Simulation summary

| formula | case | method | remark | result |
|---|---|---|---|---|
| amorphous In-Ga-Zn oxide (In:Ga:Zn = 3:1:1) | O atom (bonded to 3 In and 1 Zn at 2.06 to 2.26 Å), defect-free, quenched sample 6 | LAK on r²SCAN geometries | such values missed their lab check; a learned potential made the glass | ¹⁷O quadrupolar coupling constant C_Q 2.05 MHz |
| amorphous ternary oxide containing indium and gallium in a mole ratio of 1 to 1 | O atom (bonded to 1 In and 2 Ga; 1.90 Å from the defect) at interstitial H (charge +1; as a hydroxyl; nearest metals Ga at 2.4 Å, Ga at 2.5 Å, Ga at 2.5 Å, Ga at 2.6 Å and In at 3.2 Å) | DFT (r2SCAN) | such values missed their lab check; a learned potential made the glass | ¹⁷O quadrupolar coupling constant C_Q 4.37 MHz; η (EFG) 0.44 |
| amorphous In-Zn oxide (In:Zn = 2:1) | O atom (bonded to 2 In and 2 Zn at 2.02 to 2.16 Å), defect-free, quenched sample 3 | LAK on r²SCAN geometries | such values missed their lab check; a learned potential made the glass; the sign means little, as η is near 1 | ¹⁷O quadrupolar coupling constant C_Q 2.65 MHz |
| amorphous ternary oxide containing indium and gallium in a mole ratio of 2 to 1 | O atom (neighbours In at 2.08 Å (which has 5 O), In at 2.09 Å (5 O), In at 2.24 Å (6 O); 2.63 Å from the defect) at an O vacancy (charge +2; the missing O was bonded to 2 In and 1 Ga; nearest metals Ga at 2.1 Å, In at 2.3 Å, In at 2.4 Å, In at 3.4 Å and In at 3.6 Å) | DFT (r2SCAN) | such values missed their lab check; a learned potential made the glass | ¹⁷O quadrupolar coupling constant C_Q 5.07 MHz; η (EFG) 0.68 |
| amorphous oxide with a metal composition of In:Ga:Zn = 2:1:3 | O atom (bonded to 4 Zn; 2.46 Å from the defect) at an O vacancy holding one H (charge -1; as H on metal; the missing O was bonded to 2 In and 2 Zn; nearest metals In at 1.4 Å, In at 2.3 Å, Zn at 2.4 Å, Zn at 3.1 Å and Zn at 3.1 Å) | LAK on r²SCAN geometries | such values missed their lab check; a learned potential made the glass; it may ionize in a larger cell; metals trap two of the electrons, and in HSE06 such forms are almost never as stable as charge +1 | ¹⁷O quadrupolar coupling constant C_Q 2.85 MHz |
| amorphous ternary oxide containing indium and zinc in a mole ratio of 5 to 1 | O atom (bonded to 3 In; 3.74 Å from the defect) at an O vacancy (charge +2; the missing O was bonded to 1 In and 2 Zn; nearest metals Zn at 2.0 Å, Zn at 2.1 Å, In at 2.3 Å, Zn at 3.2 Å and In at 3.6 Å) | LAK on r²SCAN geometries | such values missed their lab check; a learned potential made the glass | ¹⁷O quadrupolar coupling constant C_Q 4.03 MHz |
| amorphous oxide with a metal composition of In:Ga:Zn = 4:2:3 | O atom (bonded to 4 In; 3.40 Å from the defect) at an O vacancy holding one H (charge -1; as H on metal; the missing O was bonded to 3 In and 1 Zn; nearest metals In at 2.0 Å, In at 2.0 Å, Zn at 2.3 Å, In at 2.7 Å and Zn at 3.2 Å) | HSE06 on r²SCAN geometries | such values missed their lab check; a learned potential made the glass; it may ionize in a larger cell; metals trap two of the electrons, and in HSE06 such forms are almost never as stable as charge +1 | ¹⁷O quadrupolar coupling constant C_Q 2.70 MHz |
| amorphous oxide with a metal composition of In:Ga:Zn = 1:2:1 | O atom (bonded to 1 In, 2 Ga and 1 Zn at 1.84 to 2.33 Å), undefected host, quenched structure no. 8 | LAK on r²SCAN geometries | such values missed their lab check; a learned potential made the glass | ¹⁷O quadrupolar coupling constant C_Q -3.31 MHz |